DFT results

Within transition-state theory on optB88-vdW//r²SCAN+rVV10, the reaction O-H* + B2H6 → O-BH2* + BH3* + H2 (with further changes of bonds) on amorphous SiO2 with 4.1 OH per nm² (1.45 nm² cell, gas at 10 Pa) (remark: not checked against measurements; one patch of a glass that a learned potential made; other bonds change too; the slab has a lower form) is found to have a log10(k$_{des}$/s⁻¹) of the gaseous product at 250 °C of 12.4.